DFT results

trigonal AlBNAs (P3m1) | LAK | density of states within about 0.4 eV of the Fermi level 0.227 states/eV per atom
Ga8As5Sb3 (Cm) | PET-OMAD-S (machine-learned potential) | bulk modulus 56 GPa
tetragonal TiBaO₃ (P4mm), at 8 GPa | SCAN | calculated band gap 2.29 eV; vs experiment: TiBaO3 (tetragonal, P4mm) at ambient pressure: band gap 3.3 eV
trigonal CuAgPdSb (P3m1) | PBE (remark: doubtful: it includes the strain energy of another functional's geometry) | formation energy 0.11 eV per atom
rhombohedral AlYO₃ (R3̄), at 4.5 GPa | PBEsol | lattice constant a 5.170 Å | lattice constant c 14.16 Å | density 4.982 g/cm³ | mean distance to the nearest neighbour 1.951 Å; vs experiment: AlYO3 (orthorhombic, Pnma): density 5.35 g/cm³ (single crystal, undoped)
ZnCl₂, two-dimensional structure, -1% in-plane biaxial strain | PBE | ionization energy 7.81 eV
trigonal TiAlO₃ (P3m1), at 4.5 GPa | r2SCAN | density of states within about 0.2 eV of the Fermi level 0.198 states/eV per atom | spin polarisation near the Fermi level 99.99 % | largest spin moment on one atom 0.843 μB
Al5PAs2Sb2 (R3m) | LDA | hole mass (harmonic mean over directions) 0.262 m_e
AlCuI₄, two-dimensional structure, +0.5% in-plane biaxial strain | GLLB-SC | hole mass (harmonic mean over directions) 0.700 m_e
trigonal AlBNP (P3m1) | rev-vdW-DF2 | density of states within about 0.2 eV of the Fermi level 0.127 states/eV per atom
tetragonal Mn₂K₂RbF₇ (I4/mmm), (001) in-plane biaxial strain of +1% | r2SCAN (remark: not the ground state; without LO-TO splitting) | highest zone-center phonon 416 cm⁻¹
tetragonal TiZr₂Hf₂N₅ (I4mm) | PBE (remark: doubtful: it includes the strain energy of another functional's geometry) | formation energy -1.82 eV per atom
monoclinic InSc₂N₃ (C2/m), (001) in-plane biaxial strain of +1.6% | PBE | energy relative to the unstrained cell 6.029 meV/atom | mean in-plane stress, positive in tension 5.033 GPa
trigonal In₄PAs₃ (P3m1) | GFN1-xTB (tight binding) | shear modulus (Hill average) 15.48 GPa | Young's modulus (Hill average) 42.54 GPa | elastic constant C11 76.92 GPa | elastic constant C12 49.18 GPa | elastic constant C13 38.98 GPa | elastic constant C33 100.8 GPa
monoclinic Ti₃ZrSi₂Ge₂ (Pm), (010) in-plane biaxial strain of -1.6% | PBE | calculated band gap 0.00 eV
cubic Ti₂CaBaO₆ (Fm3̄m) | PBE | calculated band gap 1.88 eV
orthorhombic Ga₄S₃Te₃ (Immm) | MACE-MPA-0 (machine-learned potential) (remark: doubtful: it relaxed to a cell whose proportions differ from the given one's by over 8%) | formation energy -0.18 eV per atom
orthorhombic SnInAu (Amm2), under uniaxial strain of +1% in the [001] direction | PET-OMAD-S (machine-learned potential) | energy relative to the unstrained cell 0.244 meV/atom | uniaxial stress, positive in tension 0.327 GPa
tetragonal Al₂FeLa₃O₉ (P4/mmm) | PBEsol | volume 10.8 Å³ per atom
rock-salt PbS | PBE0 | calculated smallest direct gap 1.446 eV; vs experiment: smallest direct gap 0.41 eV (rocksalt, 300 K, direct)
Mo3ReS8 (Pmm2) | PBE+D3(BJ) | lattice constant a 3.132 Å | lattice constant b 12.04 Å | lattice constant c 5.449 Å | density 5.905 g/cm³ | mean distance to the nearest neighbour 2.392 Å | shortest distance from Mo to its first shell of neighbours 2.397 Å
trigonal Zn₃CdS₃Se (P3m1), cell parameters taken from MgZn₃S₃Se | PBEsol | mean distance to the nearest neighbour 2.334 Å | mean distance from the Cd site to its 4 nearest neighbours 2.489 Å
trigonal SnAl₂MgO₆ (P3̄m1), (0001) in-plane biaxial strain of -1% | MACE-MPA-0+D3(BJ) (machine-learned potential) | volume 11.0 Å³ per atom
hexagonal ReTiSe₄ (P6̄m2) | PBE+D3(BJ) | density 7.517 g/cm³ | mean distance to the nearest neighbour 2.534 Å | lattice constant a 3.395 Å | lattice constant c 12.17 Å | mean distance from the Ti site to its 6 nearest neighbours 2.545 Å